Calculated properties

the F-43m SiGe host with carbon incorporated at 3.12% of the silicon lattice positions (7.3×10²⁰ cm⁻³) (long-range-ordered alloy, regularly spaced neutral dopants, constrained to the pristine r2SCAN cell, no SO coupling) was studied in r2SCAN (remark: the same calculation in HSE06 missed its lab check; other states lie between the host-like edges), where its computed doping-induced band gap change between the host-like band edges equals -0.005 eV.
the F-43m InP host with selenium incorporated at 3.7% of the phosphorus lattice positions (7.3×10²⁰ cm⁻³) (neutral dopants in a periodic supercell, lattice constants fixed at the undoped r2SCAN+rVV10 values, without SOC) was studied in HSE06 on r²SCAN geometries (remark: this method missed its lab check), where its computed doping-induced band gap change between the host-like band edges equals -0.072 eV.
Mo-site-doped 2H-MoS<sub>2</sub> (P63/mmc) with an atomic ratio Nb/(Mo + Nb) of 4.17% (7.7×10²⁰ cm⁻³) (layered bulk crystal, periodic neutral dopants, pristine r2SCAN+rVV10 cell, no SOC) was studied in HSE06 on r²SCAN+rVV10 geometries (remark: this method missed its lab check), where its computed doping-induced band gap change between the host-like band edges equals -0.108 eV.
Within LAK on r²SCAN geometries, Si3Ge (P-4m2) with Al on 0.694% of the Si sites (2.5×10²⁰ cm⁻³) (ordered alloy, periodic array of neutral dopants, site beside 2 Si and 2 Ge, at the undoped r2SCAN lattice, site symmetry mm2, no spin-orbit coupling) (remark: the same calculation in HSE06 missed its lab check; another form is close in energy, and other methods may prefer it) is found to have a computed doping-induced band gap change between the host-like band edges of -0.044 eV.